With DFT (r2SCAN), we obtain for an O vacancy near the interface of orthorhombic HfO2(100) on amorphous Al2O3 (2.8 Å into orthorhombic HfO2 from interface 2, site bonded to 4 Hf) (remark: one site in one model; a metastable level in HSE06; the same calculation in HSE06 missed its lab check) a CTL (+1/0) relative to the o-HfO2 VBM of 2.96 eV. Calculations on an O vacancy with added Cl near the interface of orthorhombic HfO2(100) on amorphous SiO2 (0.7 Å into the orthorhombic HfO2 from interface 1) with DFT (r2SCAN) (remark: one site in one model; a metastable level in HSE06; the same calculation in HSE06 missed its lab check) yield a CTL (+1/0) relative to the o-HfO2 VBM of 4.74 eV and a CTL (0/-1) relative to the o-HfO2 VBM of 4.65 eV.